Simulation summary

sapphire (aluminum oxide), Mn atom occupying an Al lattice site (Mn_Al), charge +1, spin 3/2, about C3 symmetry, nucleus: Al with 6 O at 1.83 to 2.02 Å, 2.66 Å from the atom with the most spin / PBEsol on HSE06 geometries (remark: the isotropic part lacks core polarization) / a_iso(²⁷Al): 2.71 MHz / b(²⁷Al) = (A_∥ − A_iso)/2: 1.04 MHz